Calculated properties

crystal & space group & method & result \\
\hline
Pm6BiO12 & R-3 & r2SCAN & mass per unit volume 7.26 g/cm3; energy relative to the most stable decomposition products 20 meV/atom; D(E$_F$) 0.42 per eV per atom \\
Tb2Fe14Ga3C2 & C2/m & r2SCAN & mass per unit volume 8.01 g/cm3; energy relative to the most stable decomposition products 89 meV/atom; D(E$_F$) 0.53 per eV per atom \\
pyrochlore Lu$_2$V$_2$O$_7$ & - & r2SCAN+U & mass per unit volume 7.71 g/cm3; energy relative to the most stable decomposition products 35 meV/atom \\
Pd3 Sb1 Tl2 & Cmcm & r2SCAN & mass per unit volume 11.53 g/cm3; energy relative to the most stable decomposition products 30 meV/atom; E$_{coh}$ 3.45 eV per atom; D(E$_F$) 0.47 per eV per atom \\